Computed values

When an O atom (neighbours Zn at 1.90 Å (which has 4 O), Zn at 1.97 Å (5 O), In at 2.11 Å (6 O), Zn at 2.26 Å (5 O)) in amorphous InGaZnO4 (defect-free, quenched sample 3, 1 eV broadening, energy scale calibrated to ZnO's measured peak) is calculated with r²SCAN with a full core hole (remark: such values missed their lab check; a learned potential made the glass), the oxygen K-edge photoabsorption onset (defined by σ reaching 0.25 Mb) is 531.81 eV, the O K-edge XAS centroid (528–548 eV) is 538.37 eV, the O K-edge XAS peak position (1st of 2 peaks) is 533.7 eV and the E_peak (O K-edge XAS, 2nd of 2 peaks) is 537.4 eV.